Computed values

rev-vdW-DF2 run on reaction RhH(PF3)4(g) + SiH3CH3(g) → RhSi(s) + 4 PF3(g) + 3/2 H2(g) + CH4(g) (remark: this method missed its lab check, putting depositions too far uphill) finished: ZPE-uncorrected reaction energy (electronic energies only) = -0.15 eV, reaction Gibbs energy at 200 °C with all gaseous species at partial pressures of 1 bar = -3.38 eV, reaction Gibbs energy at 300 °C with all gaseous species at partial pressures of 1 bar = -4.00 eV, reaction Gibbs energy at 400 °C with all gaseous species at partial pressures of 1 bar = -4.61 eV
optB88-vdW on rev-vdW-DF2 geometries run on unmodified ZrO₂(1̄11) in the monoclinic phase, ordered monolayer of the phosphonic acid C4H11O3P (R-PO(OH)2 → RPO3H* + H*, R = butyl, H* on a surface anion), 4.51 × 10¹⁴ molecules/cm², 2 per cell (remark: this kind of calculation missed its lab check; such changes were mostly too negative; a proton has passed between the heads, so the equation gives their average form) finished: surface-dipole contribution to the work function change on coating (vacuum-level step, no band bending) = -1.19 eV
rev-vdW-DF2 run on detachment of acac from BH in BHOC(CH₃)(CHC(CH₃)(O))* on Ru(101̄5), with both fragments remaining adsorbed, acac: acetylacetonate finished: transition-state B–O bond length for the bond being broken = 1.97 Å, absolute value of the transition-state imaginary frequency, frozen slab = 234 cm^-1, q_ads(TS), net Bader charge = -0.80 e, ΔE_ZPE‡ for the forward reaction = -0.07 eV
transition-state theory on rev-vdW-DF2//r2SCAN+rVV10 run on amorphous Si3N4 with 4.3 NH2 and 4.3 NH per nm², imidazole adsorbed, 1.16 nm² cell, gas at 10 Pa (remark: not checked against measurements; one patch of a glass that a learned potential made; the slab has a lower form) finished: log10 θ_mol,eq (fractional, non-reactive) at 250 °C = -5.1